| Compound | Symmetry | Theory | Result |
|---|---|---|---|
| Mg2ZnN2 | No. 15 | HSE06 | V/N 11.6 Å3/atom |
| Cs3AgTe2 | Cmcm | PBE | heat of formation -0.77 eV atom⁻¹ |
| LaMnAsSe | No. 59 | r²SCAN | V/N 25.3 Å3/atom |
| Cs2RbNpO5 | Cmcm | r²SCAN | net spin moment 0.00 μ_B/atom |